DFT results

formula & symmetry & case & functional & remark & substitution energy [eV] \\
\hline
rock-salt VC & Fm-3m & Sc substituting for V, 1 in 16 & r²SCAN & doubtful & 0.21 \\
Ge$_{2}$InSbTe$_{5}$ & P3m1 & As substitutional on Te (site 3 of 5), 1-in-20 replacement & r2SCAN+rVV10 & - & 0.40 \\
AlGa$_{2}$In$_{3}$P$_{6}$ & P1 & Sn substitutional on In (site 1 of 2), 1-in-9 replacement & PBE & doubtful: it includes the strain energy of another functional's geometry & 1.26 \\
pyrite-type copper diselenide & - & Ni substitutional on Cu, 1-in-8 replacement & PET-OMat-S (machine-learned potential) & - & -0.52 \\
ordered WSe$_{1.5}$Te$_{0.5}$ & Cm & Cr substitutional on W (site 1 of 3), 1-in-8 replacement & rVV10 & doubtful & 0.39 \\
Y4As2S3 & P-6m2 & Hf substituting for Y (10-fold site), 1 in 12 & PBEsol & - & 1.40 \\
TaP & I41md & Nb substituting for Ta, 1 in 18 & PBEsol & - & -0.18 \\
palladium thiophosphate & P-3m1 & Sb substitutional on P, 1-in-4 replacement & PBE & doubtful: it includes the strain energy of another functional's geometry & 1.44 \\
Al$_{2}$TaTi & P2/m & Cd substitutional on Al (next to 6 Al, 2 Ta and 4 Ti), 1-in-18 replacement & r²SCAN & - & 0.97 \\
ZnHg$_{2}$Te$_{3}$ & P1 & Sb substitutional on Te (site 5 of 6), 1-in-12 replacement & r²SCAN & - & 1.02 \\
zirconium silicon sulfide & P4/nmm & Cl substitutional on S, 1-in-8 replacement & r²SCAN & - & 0.75 \\
lithium iron nitride & C2/c & Ag substitutional on Li (next to 2 Fe, 4 Li and 4 N), 1-in-12 replacement & PBE & - & 3.34 \\
PbCdSeTe & R3m & P substituting for Te, under +3% of biaxial strain in the (0001) plane (on the ordered crystal's own axes), 1 in 7 & PET-OMat-S (machine-learned potential) & - & 1.24 \\
ordered Cd$_{0.5}$Zn$_{0.5}$Te & P3m1 & Bi substitutional on Cd, 1-in-9 replacement & PBEsol & doubtful & 1.93 \\
BiAg$_{2}$O$_{3}$ & Pc & Pd substitutional on Ag (site 1 of 4), 1-in-8 replacement & MACE-MPA-0 (machine-learned potential) & - & -0.72 \\
anhydrous sodium sulfate-V & - & Pt substitutional on Na, 1-in-8 replacement & MS2 & doubtful: it includes the strain energy of another functional's geometry & 6.71 \\
AlBP$_{2}$ & P-4m2 & Si substitutional on P, 1-in-16 replacement & PBE & doubtful: it includes the strain energy of another functional's geometry & 1.48 \\
BSb & F-43m & Ga substituting for B, 1 in 27 & LDA & - & 0.27 \\
TiAl2 & I41/amd & Zn substituting for Al (next to 6 Al and 6 Ti), 1 in 16 & LDA & - & 0.27 \\
TiWAl6 & P4/mmm & Mo substituting for W, 1 in 4 & r²SCAN & - & -0.68 \\
ordered Si$_{0.5}$Ge$_{0.5}$ & Pmma & As substitutional on Ge (next to 2 Ge and 2 Si), 1-in-16 replacement & PBE & - & 0.45 \\
SnGe$_{6}$Pb & P3m1 & Bi substitutional on Ge (site 4 of 6), 1-in-24 replacement & PW91 & doubtful: it includes the strain energy of another functional's geometry & 0.57 \\
B1 aluminum arsenide & - & Si substitutional on As, 1-in-27 replacement & vdW-DF-cx & doubtful: it includes the strain energy of another functional's geometry & 1.18 \\
VHf$_{3}$N$_{4}$ & Cmmm & B substitutional on N (next to 5 Hf and 1 V), 1-in-16 replacement & PBEsol & doubtful & 2.35 \\